Simulation summary

| formula | symmetry | system | theory | CBM depth below vacuum [eV] |
|---|---|---|---|---|
| Ag2Ga2Se3S | #5 | (110) facet, S termination above Ga, from the bulk band edges | r²SCAN | 4.83 |
| BaYAgO3 | #11 | (10-1) facet, O termination above YO, from the bulk band edges | r²SCAN | 1.53 |